First-principles data

* GaNa2LuS4 (space group I-4, tetragonal): r2SCAN (remark: doubtful) hole effective mass (harmonic mean over directions) 3.262 m_0
* In2MgGeN4 (space group Pm, monoclinic): LDA hole effective mass (harmonic mean over directions) 0.244 m_0
* Ga2CuAgS2Te2 (space group C2, monoclinic): PBEsol hole effective mass (harmonic mean over directions) 0.130 m_0, isotropic shear modulus μ (Hill approximation) 23.09 GPa, Young's modulus (Voigt–Reuss–Hill average) 61.67 GPa, maximum phonon frequency at Γ (simulation cell) 309.2 cm^-1, isotropic Poisson ratio (VRH) 0.335, longitudinal wave velocity of the polycrystalline aggregate 4.100 km s⁻¹
* Au2Al2S3Se (space group C2): MGGAC hole effective mass (harmonic mean over directions) 0.777 m_0
* SnHf2S4Se2 (space group Cm, monoclinic): r²SCAN+D3(BJ) (remark: doubtful) hole effective mass (harmonic mean over directions) 1.077 m_0
* PtSn3O8 (space group Immm, orthorhombic): MVS hole effective mass (harmonic mean over directions) 2.079 m_0
* InIrTiMg (space group F-43m, cubic): PBEsol hole effective mass (harmonic mean over directions) 0.717 m_0, isotropic shear modulus μ (Hill approximation) 43.42 GPa, Young's modulus (Voigt–Reuss–Hill average) 118.6 GPa, second-order elastic constant C11 170.2 GPa, second-order elastic constant C12 136.7 GPa
* ordered Mg2Sn0.5Ge0.5O4 (space group F-43m, cubic): r²SCAN+D3(BJ)-ATM hole effective mass (harmonic mean over directions) 0.913 m_0
* NaCl-type sodium bromide, -2% uniaxial strain along [110]: PBEsol hole effective mass (harmonic mean over directions) 0.981 m_0, strain energy per atom 1.160 meV atom⁻¹, stress along the uniaxial loading direction (positive for tension) -0.561 GPa
* Pt2HfSe5Te (space group Cm, monoclinic): r²SCAN+rVV10 hole effective mass (harmonic mean over directions) 0.712 m_0
* GaBrI2 (space group C2/m, monoclinic): LDA hole effective mass (harmonic mean over directions) 0.820 m_0, isotropic shear modulus μ (Hill approximation) 5.21 GPa, Young's modulus (Voigt–Reuss–Hill average) 13.40 GPa, isotropic Poisson ratio (VRH) 0.287
* CuAgB2S4 (space group I-4): PBEsol hole effective mass (harmonic mean over directions) 0.739 m_0, isotropic shear modulus μ (Hill approximation) 47.03 GPa, Young's modulus (Voigt–Reuss–Hill average) 124.3 GPa, maximum phonon frequency at Γ (simulation cell) 649.6 cm^-1, alloy formation enthalpy from the I-42d parent compounds CuBS2 and AgBS2 28.54 meV atom⁻¹, isotropic Poisson ratio (VRH) 0.321
* ordered Cd0.75Zn0.25S0.125Se0.875 (space group P3m1, trigonal): BEEF-vdW hole effective mass (harmonic mean over directions) 0.235 m_0
* PtZn2O4 (space group Cmmm, orthorhombic): HSE06 (remark: doubtful) hole effective mass (harmonic mean over directions) 0.960 m_0
* MgGeTe2 (space group P6_3mc, hexagonal): LDA hole effective mass (harmonic mean over directions) 0.322 m_0, isotropic shear modulus μ (Hill approximation) 8.45 GPa, Young's modulus (Voigt–Reuss–Hill average) 23.47 GPa, second-order elastic constant C11 45.45 GPa, second-order elastic constant C12 30.47 GPa
* ordered Cd0.4Zn0.6Se0.8Te0.2 (space group Imm2, orthorhombic): PBEsol (remark: doubtful) hole effective mass (harmonic mean over directions) 0.179 m_0
* BaSnN2 (space group I-42d): r2SCAN hole effective mass (harmonic mean over directions) 1.361 m_0
* YSi2TaO8 (space group I-4m2): r2SCAN hole effective mass (harmonic mean over directions) 2.505 m_0
* Ag3K2RbSb2 (space group R-3m, rhombohedral): rev-vdW-DF2 (remark: doubtful) hole effective mass (harmonic mean over directions) 0.551 m_0
* BeNa2GeSe4 (space group I-4, tetragonal): PBEsol hole effective mass (harmonic mean over directions) 0.468 m_0
* Al3GaIn2Sb6 (space group C222, orthorhombic): PBEsol hole effective mass (harmonic mean over directions) 0.091 m_0, isotropic shear modulus μ (Hill approximation) 26.12 GPa, Young's modulus (Voigt–Reuss–Hill average) 66.64 GPa, isotropic Poisson ratio (VRH) 0.276, Vickers hardness (empirical model) 3.944 GPa
* zinc silicate (Zn2SiO4) (space group Cmmm, orthorhombic): r2SCAN (remark: doubtful) hole effective mass (harmonic mean over directions) 1.188 m_0
* ordered Cs0.8K0.2Cl0.2I0.8 (space group Immm, orthorhombic): PBEsol (remark: doubtful) hole effective mass (harmonic mean over directions) 1.671 m_0
* RbKMg2As2 (space group P4mm): r2SCAN hole effective mass (harmonic mean over directions) 0.660 m_0
* ZnSr3O4 (space group Cmmm, orthorhombic): LDA (remark: doubtful) hole effective mass (harmonic mean over directions) 1.090 m_0
* NaCa2SbO (space group P4/mmm): mBEEF hole effective mass (harmonic mean over directions) 0.221 m_0
* ThNa2As2 (space group P-3m1, trigonal): mBJ hole effective mass (harmonic mean over directions) 1.209 m_0
* SnIn4S7 (space group P-3m1): mTASK hole effective mass (harmonic mean over directions) 0.924 m_0
* BiLaBa2O6 (space group R-3, rhombohedral): HSE06 (remark: doubtful) hole effective mass (harmonic mean over directions) 1.094 m_0
* GaAl4N2P3 (space group I-4m2): HISS+SOC (remark: doubtful) hole effective mass (harmonic mean over directions) 0.426 m_0
* InFrTe2 (space group P6_3/mmc, hexagonal): PBEsol hole effective mass (harmonic mean over directions) 0.458 m_0, isotropic shear modulus μ (Hill approximation) 12.12 GPa, Young's modulus (Voigt–Reuss–Hill average) 31.89 GPa, second-order elastic constant C11 41.98 GPa, second-order elastic constant C12 23.05 GPa
* SrBa2O3 (space group Immm, orthorhombic): PBEsol+D3(BJ) (remark: doubtful) hole effective mass (harmonic mean over directions) 0.870 m_0